Calculated properties

Within HSE06, a (100) thin film of Al1 Ba1 Ga3 (thickness ≈ 11 Å, Mg substituted for the outermost Al) is found to have a calculated band gap of 0.00 eV.
Within r2SCAN, a neutral Ni monovacancy (V_Ni) in cubic In1 Ni4 Y1 (space group F4̄3m, #216) (supercell of 24 atoms) is found to have a mean outward shift of the defect site's first shell of neighbours of 0.023 Å and a largest shift of a host atom of 0.052 Å.
monoclinic Co2 Mn1 Se6 (space group C2/m, #12) was studied in r²SCAN+rVV10, where its lowest optical phonon at the zone centre (negative if imaginary) equals 67.23 cm⁻¹.
rhombohedral As6 Ga5 In2 P1 (space group R3m, #160) was studied in r²SCANh, where its calculated widest gap near the Fermi level equals 0.889 eV and its calculated gap between filled and empty levels equals 0.889 eV.
rhombohedral Bi1 P1 Sc2 (space group R3̄m, #166) was studied in PET-OMAD-S (machine-learned potential), where its volume equals 21.7 Å³ per atom.
Within PBEsol, tetragonal Pt1 V8 (space group I4/mmm, #139) is found to have a bulk modulus of 216 GPa.
Cd substituting for Ag in AgInSiSe4 (space group I-4) (12.5% Cd) was studied in HSE06, where its calculated widest gap near the Fermi level equals 2.094 eV and its calculated gap between filled and empty levels equals 0.000 eV.
A neutral Al monovacancy (V_Al) (next to 4 Al, 4 Ta and 4 Ti) in orthorhombic Al3 Ta1 Ti2 (space group Cmmm, #65) (36-atom simulation cell, with respect to the elemental phases) was studied in optPBE-vdW (remark: doubtful: it includes the strain energy of another functional's geometry), where its defect formation energy equals 2.63 eV.
A neutral Sc-on-In antisite (Sc_In) (site 1 of 2) in rhombohedral Cr1 In2 S6 Sc1 (space group R3, #146) (40-atom simulation cell, with respect to the elemental phases) was studied in r2SCAN, where its defect formation energy equals -3.50 eV.
Hf3Zr3CoIn2 (space group P-62m) was studied in MACE-MPA-0 (machine-learned potential), where its energy of formation equals -0.21 eV per atom.
A neutral O interstitial defect (Oᵢ) in orthorhombic Ca2 Cl5 Rb1 (space group Immm, #71) (32-atom simulation cell, with respect to the elemental phases) was studied in SevenNet-l3i5+D3(BJ) (machine-learned potential), where its defect formation energy equals 0.82 eV.
Within PBEsol, the (101) surface plane of tetragonal Mg1 Sc4 Zr1 (space group P4/mmm, #123) (12.4 Å slab) is found to have a work function of 3.33 eV.
Within PBEsol, the (100) surface plane of orthorhombic Cu2 Ti1 (space group Cmcm, #63) (3.9 Å slab) is found to have a surface energy of 2.12 J/m².
Within r2SCAN, a Fe-for-Cr substitution (Fe_Cr) in tetragonal Cr1 Nb1 Pt6 (space group P4/mmm, #123) (sublattice concentration 1/4) is found to have a substitution energy of 0.31 eV.
CrPdAg2 (space group P4/mmm) was studied in HSE06, where its transverse speed of sound in a polycrystal equals 2.079 km/s and its elastic Debye temperature equals 271.8 K.
Within optB88-vdW, orthorhombic Ag3 Ba1 Ga4 Pd1 Sr1 (space group I2₁2₁2₁, #24) (remark: doubtful: it includes the strain energy of another functional's geometry) is found to have an energy of formation of -0.40 eV per atom.
Within PBEsol, the (010) surface plane of monoclinic Al6 Ni1 Ti1 (space group C2/m, #12) (5.9 Å slab) is found to have a calculated band gap of 0.00 eV.
The (11-20) surface of In4P3Sb (space group R3m) (6.4 Å film) was studied in r2SCAN, where its mean distance to the nearest neighbour equals 2.575 Å, its distance between the film's outermost nuclei equals 5.288 Å and its shortest distance between two atoms equals 2.516 Å.
The (101̄0) surface plane of trigonal Co1 Ni3 Pt2 (space group P3̄m1, #164) (6.8 Å slab) was studied in r2SCAN, where its calculated band gap equals 0.00 eV.
cubic H6 Li1 Na2 Rh1 (space group Fm3̄m, #225) was studied in PBEsol (remark: without LO-TO splitting), where its top optical phonon equals 1993 cm⁻¹.
Within r²SCAN+rVV10, orthorhombic Ag1 Mo3 (space group Cmmm, #65) is found to have an energy of formation of 0.26 eV per atom.
Within r2SCAN, monoclinic S5 Ta2 (space group C2/c, #15) is found to have a lattice constant a of 15.18 Å, a lattice constant b of 6.257 Å, a lattice constant c of 6.744 Å, a density of 5.633 g/cm³, a mean distance to the nearest neighbour of 2.297 Å and a β of the conventional cell of 106.0 °.
monoclinic B1 Ga4 In1 P6 (space group Cm, #8) was studied in PBEsol, where its volume equals 19.4 Å³ per atom.
Within HSE12, monoclinic ordered Sc₂Sn₀.₂₅Si₀.₂₅Ge₀.₅S (space group C2/m, #12) is found to have a calculated band gap of 0.00 eV.